First-principles data

InGaZnO4 in P2/m, F interstitial (F_i), no cation disorder, lowest-energy defect geometry at each charge; DD-r2SCAN (remark: the same atoms are lower as another defect; not checked against measurements); V_rel (q = +1, EF = VBM) 13.1 Å^3; defect relaxation volume in charge state +1 at EF = E_CBM 16.8 Å^3